Simulation summary

formula; symmetry; case; theory; total energy per atom referenced to zero strain [meV atom⁻¹]; avg. in-plane stress (+ = tension) [GPa]
Cs2TiSe3; Cmcm; (010)-plane biaxial strain: -2%; r2SCAN meta-GGA; 4.079; -0.951